| Compound | Space group | Theory | Cell volume per atom [Å^3/atom] |
|---|---|---|---|
| cubic C1 Lu3 Sb1 | Pm-3m | r²SCAN | 21.0 |
| SrCaAuSb | F-43m | r²SCAN | 28.5 |